Calculated properties

When a two-dimensional crystal of PbI2 is calculated with HSE06@PBE, the CBM depth below vacuum is 3.68 eV. We ran N12-SX on a two-dimensional crystal of Ge2SeTe (remark: doubtful: it relaxed to a cell whose proportions differ from the given one's by over 8%) and found that its CBM depth below vacuum is 3.07 eV.